First-principles data

When a (001)-oriented surface of tetragonal BaSrLuTaO₆ [I4̄, No. 82] (against: Si) is calculated with band alignment (HSE06, as a correction to r2SCAN), the ΔEc vs Si (HSE06) is 4.01 eV, the VBO relative to Si (HSE06, positive for a VBM below that of Si) is 0.19 eV and the minimum band offset relative to silicon (HSE06) is 0.19 eV.